## triclinic Mg2Ti2KrF14 in P-1
r2SCAN meta-GGA results
phonon frequency ω of the strongest Raman-active mode with ω > 50 cm⁻¹: 472 1/cm
differential Raman cross-section per unit volume of the most intense peak above 50 cm⁻¹: 213.3 10⁻⁹ per cm and steradian
Raman efficiency summed over all non-longitudinal modes above 50 cm⁻¹: 449.1 10⁻⁹ per cm and steradian
area of the most intense Raman band as a percentage of the total spectral area: 47 %
highest zone-centre vibrational wavenumber excluding the longitudinal-optical (LO) shift: 719 1/cm